compound	system	functional	remark	result
amorphous SiO2 slab bearing 4.1 OH per square nanometer of surface	band of the O-H stretch of hydrogen-bonded OH bonded to Si (the 3rd highest in wavenumber of 3 such; one mode per cell) at the reacting site before the step O-H* + HfCl4 → O-HfCl3* + HCl, cell covering 1.5 square nanometres	DFT (PBEsol)	one small patch, and a learned potential made the glass	average length of the stretching bonds 0.993 Å
otherwise H-covered Si(110)	band of the antisymmetric Si-Cl stretch of Cl bonded to Si (one mode per cell) at the reacting site after the step SiH2Cl2(g) → SiHCl2* + H* (at two bonded surface atoms (bare Si and bare Si)), 1.3 nm² cell	rev-vdW-DF2	the product may have lower forms	average length of the stretching bonds 2.076 Å
β-Si3N4(0001) with 6.0 NH2/nm² and 6.0 NH/nm²	band of the Mo-C stretch of C bonded to Mo and O (the higher in wavenumber of 2 such; one mode per cell) at the reacting site after the step Mo(CO)6 → Mo(CO)5* + CO, cell covering 1.5 square nanometres	r²SCAN+rVV10	the product may have lower forms	average length of the stretching bonds 1.975 Å; Cartesian force constant of the bonded pair projected onto the bond axis 12.7 eV/Å²; weight of the assigned motion in the band 80 %